Ga7AlN8 (space group Cm), at 2 GPa
functional: DFT (PBEsol)
directionally averaged hole effective mass (harmonic mean): 0.535 m₀

Cr2Te (space group Cmcm)
functional: DFT (PBEsol)
remark: doubtful
volume per atom: 18.3 Å^3/atom

K2HgCl4 (space group C2/m)
functional: SevenNet-0+D3(BJ) (machine-learned potential)
remark: doubtful: it relaxed to a cell whose proportions differ from the given one's by over 8%; without LO-TO splitting
highest Γ-point phonon frequency: 234 cm⁻¹

hexagonal ReNi₇ (space group P-6m2)
functional: DFT (PBEsol)
ΔH_f: 0.02 eV/atom

tetragonal Ti₂Fe (space group I4/mmm)
functional: optB88-vdW
remark: doubtful: it includes the strain energy of another functional's geometry
ΔH_f: -0.30 eV/atom

trigonal MoCrGaC (space group P-3m1)
functional: DFT (PBEsol)
density of states N(E) averaged over approximately E_F ± 0.2 eV: 0.761 states/eV per atom
Hill-averaged shear modulus G_H: 106.4 GPa
E_VRH: 270.6 GPa
elastic modulus C11: 301.1 GPa
elastic modulus C12: 96.25 GPa
elastic modulus C13: 166.4 GPa

tetragonal Ta₇Co (space group I4/mmm)
functional: DFT (PBEsol)
volume per atom: 16.7 Å^3/atom

orthorhombic Ag₂CdGeS₂Se₂ (space group Fmm2)
functional: r2SCAN meta-GGA
volume per atom: 24.7 Å^3/atom